Calculated properties

- Ni in Fm-3m, free-standing 2.94 nm thick (100) film, 17 atomic layers: r2SCAN on rescaled PBEsol geometries density of states at the Fermi level 1.21 states/(eV atom)
- zirconium trialuminide in I4/mmm, #139, suspended (001)-oriented film, 2.8 nm in thickness,, D0₂₃ structure, symmetric Al-terminated slab of 19 layers, cut 2.14 Å above the next layer containing both Al and Zr: r2SCAN density of states at the Fermi level 0.361 states/(eV atom)
- NbP in I41md, free-standing 0.67 nm thick (100) film, 4 atomic layers, with 2.6 O atoms/nm² adsorbed in an ordered layer on the top face: PBEsol + non-self-consistent spin-orbit coupling on rescaled r2SCAN geometries (remark: functionals differ widely on its moments) density of states at the Fermi energy per conductor atom 0.499 states/(eV atom)
- cobalt aluminide in Pm$\bar{3}$m, #221, randomly distributed O interstitials, concentration of 6.1 per 100 lattice sites, magnetic moments initialized parallel: LDA on PBEsol geometries (remark: the interstitials may not be on their most stable site; not fully relaxed) density of states at the Fermi level 0.44 states/(eV atom)
- iridium in Fm$\bar{3}$m, #225, Sn randomly substituted for Ir, concentration of 12.0 per 100 host sites: r2SCAN on PBEsol geometries density of states at the Fermi level 0.83 states/(eV atom)
- hafnium nitride in Fm$\bar{3}$m, #225, free-standing wire, 0.61 nm across and running along [111],, 20-atom Hf$_{10}$N$_{10}$ repeat unit: RPBE on rescaled r2SCAN geometries (remark: partly reconstructed from the ideal cut; another spin state competes) broadened density of states at the Fermi level (E$_F$ in the band gap) 0.0301 states/(eV atom)
- Pd$_2$Al$_3$ in P$\bar{3}$m1, #164, free-standing wire, 0.44 nm across and running along [10$\bar{1}$0],, 7-atom Al$_4$Pd$_3$ repeat unit: PBEsol on rescaled r2SCAN geometries (remark: partly reconstructed from the ideal cut; run without spin, though it may be magnetic) density of states at the Fermi level 0.626 states/(eV atom)
- rhodium in Fm$\bar{3}$m, #225, Nb randomly substituted for Rh, concentration of 5.8 per 100 host sites: r2SCAN on PBEsol geometries density of states at the Fermi level 1.1 states/(eV atom)
- titanium trialuminide in I4/mmm, #139, suspended (101)-oriented film, 2.88 nm in thickness,, D022, 33 layers thick, both faces Al-terminated, termination plane 0.87 Å over the next Al layer: RPBE on rescaled r2SCAN geometries density of states at the Fermi level 0.415 states/(eV atom)
- amorphous Ru$_{30}$Ta$_{45}$N$_{25}$ (a-Ru$_{30}$Ta$_{45}$N$_{25}$), amorphized by a melt-quench cycle: r2SCAN on PBEsol geometries (remark: a learned potential made the glass) density of states at the Fermi level 0.52 states/(eV atom)
- ScAl in Pm$\bar{3}$m, #221, suspended (111)-oriented film, 0.68 nm in thickness,, atomic layers: 7, termination: Al on both faces: PBEsol on rescaled r2SCAN geometries density of states at the Fermi level 0.593 states/(eV atom)
- amorphous Ru36Si24N40, melt-quenched: LDA on PBEsol geometries (remark: some light atoms bonded to each other; its elements have begun to separate, so it may depend on the cell's size; not fully relaxed; a learned potential made the glass) density of states at the Fermi level 0.45 states/(eV atom)
- tantalum carbide in Fm$\bar{3}$m, #225, Cu randomly substituted for Ta, concentration 6% on the tantalum sublattice, 2.9 per 100 sites overall: PBEsol density of states at the Fermi level 0.29 states/(eV atom)
- nickel monoaluminide in Pm$\bar{3}$m, #221, Zn randomly substituted for Al, concentration 12% on the aluminum sublattice, 6.1 per 100 sites overall: LDA on PBEsol geometries density of states at the Fermi level 0.42 states/(eV atom)
- Os$_2$Al$_3$ in I4/mmm, #139, free-standing wire, 1.5 nm across and running along [100],, 40-atom Al$_{24}$Os$_{16}$ repeat unit: RPBE on rescaled r2SCAN geometries (remark: functionals differ widely on its moments; its moments gain little, and may vanish with more k-points) density of states at the Fermi level 0.574 states/(eV atom)
- scandium trialuminide in Pm$\bar{3}$m, #221, P randomly substituted for Al, concentration 8% on the aluminum sublattice, 5.8 per 100 sites overall: PBEsol density of states at the Fermi level 0.36 states/(eV atom)
- TiSi2 in Fddd, randomly placed Cr atoms on Ti sites, 11.9 per 100 lattice sites, or 36% of the Ti sites, begun with parallel moments: PBEsol density of states at the Fermi level 0.45 states/(eV atom)
- rhenium in P6$_3$/mmc, #194, free-standing wire, 1.05 nm across and running along [10$\bar{1}$0],, 28 atoms per unit cell: RPBE on rescaled r2SCAN geometries (remark: functionals differ widely on its moments) density of states at the Fermi level 1.22 states/(eV atom)
- Co in P63/mmc, free-standing 1.7 nm thick (10-10) film, 16 atomic layers, both faces Co-terminated and cut 0.71 Å above the next layer: PBEsol density of states at the Fermi level 0.871 states/(eV atom)
- ruthenium in P6$_3$/mmc, #194, Ir randomly substituted for Ru, concentration of 25.0 per 100 host sites: r2SCAN on PBEsol geometries density of states at the Fermi level 0.69 states/(eV atom)
- Al$_3$Hf in I4/mmm, #139, free-standing wire, 0.44 nm across and running along [001],, D0₂₂ phase, 8 atoms per 1D unit cell, Al$_6$Hf$_2$: RPBE on rescaled r2SCAN geometries (remark: partly reconstructed from the ideal cut) density of states at the Fermi level 0.334 states/(eV atom)
- molybdenum in Im$\bar{3}$m, #229, W randomly substituted for Mo, concentration of 12.0 per 100 host sites: PBEsol density of states at the Fermi level 0.55 states/(eV atom)
- OsAl in Pm$\bar{3}$m, #221, suspended (111)-oriented film, 3.03 nm in thickness,, atomic layers: 35, termination: Al on both faces: PBEsol + non-self-consistent spin-orbit coupling on rescaled r2SCAN geometries density of states at the Fermi level 0.735 states/(eV atom)
- niobium disilicide in P6$_2$22, #180, suspended (10$\bar{1}$0)-oriented film, 0.79 nm in thickness,, 11 atomic layers, symmetric Si termination, as-cut d$_{12}$ = 0.66 Å to the subsurface Si layer: RPBE on rescaled r2SCAN geometries density of states at the Fermi level 0.495 states/(eV atom)
- RuAl in Pm-3m, randomly placed Ni atoms on Ru sites, 2.8 per 100 lattice sites, or 6% of the Ru sites: r2SCAN on PBEsol geometries density of states at the Fermi level 0.73 states/(eV atom)
- CoSi in P213, free-standing 1.75 nm thick (100) film, 32 atomic layers, both faces Co/Si-terminated and cut 0.87 Å above the next Co/Si layer, with 5.2 H atoms/nm² adsorbed in an ordered layer on the top face: RPBE on rescaled r2SCAN geometries (remark: functionals differ widely on its moments) density of states at the Fermi energy per conductor atom 0.458 states/(eV atom)
- niobium arsenide in I4$_1$md, #109, suspended (100)-oriented film, 0.69 nm in thickness,, 4-atomic-layer slab, ordered Cl adsorption on the top side at a coverage of 2.4 × 10¹⁴ atoms/cm²: PBEsol on rescaled r2SCAN geometries (remark: a slightly lower magnetic state may exist) density of states at the Fermi energy per conductor atom 0.734 states/(eV atom)
- tungsten carbide in P$\bar{6}$m2, #187, free-standing wire, 0.43 nm across and running along [0001],, 4-atom W$_2$C$_2$ repeat unit: r2SCAN (remark: partly reconstructed from the ideal cut; a lower magnetic state may have been missed; magnetic here, unlike the bulk, perhaps spuriously; another spin state competes) density of states at the Fermi level 0.338 states/(eV atom)
- osmium monosilicide in Pm$\bar{3}$m, #221, free-standing wire, 0.48 nm across and running along [110],, 6-atom Os$_3$Si$_3$ repeat unit: RPBE on rescaled r2SCAN geometries (remark: partly reconstructed from the ideal cut) broadened density of states at the Fermi level (E$_F$ in the band gap) 0.378 states/(eV atom)
- Pt$_2$Al$_3$ in P$\bar{3}$m1, #164, suspended (0001)-oriented film, 0.52 nm in thickness,, 5 atomic layers, Al termination top and bottom, bulk-truncated d$_{12}$(Al–Pt) = 0.97 Å: PBEsol on rescaled r2SCAN geometries density of states at the Fermi level 0.312 states/(eV atom)
- trinickel aluminide in Pm$\bar{3}$m, #221, site-exchange disorder, long-range order parameter S = 0.00 (S = 1 fully ordered, S = 0 fully random), ferromagnetic starting moments: PBEsol (remark: any ferromagnetism of this host is weak, and may not be real) density of states at the Fermi level 0.96 states/(eV atom), per-atom energy increase over the pristine crystal 0.125 eV per atom
- titanium in P6$_3$/mmc, #194, free-standing wire, 1.03 nm across and running along [2$\bar{1}$$\bar{1}$0],, 14 atoms per unit cell: r2SCAN (remark: a lower magnetic state may have been missed; magnetic here, unlike the bulk, perhaps spuriously) density of states at the Fermi level 1.10 states/(eV atom)